According to r²SCAN+rVV10, Mo(CO)6 on fluorinated m-HfO2(-111), surface F density 18.3 × 10¹⁴ cm⁻² (molecular adsorbate, areal density 0.76 nm⁻²) (remark: the surface is metastable, as it has a lower form; a bond of the surface opens) has a shortest O(adsorbate)-Hf(surface) bond length of 2.44 angstrom, a largest Mo-C bond length change, adsorbed minus free molecule of -0.066 angstrom and a largest C-O bond length change, adsorbed minus free molecule of 0.023 angstrom.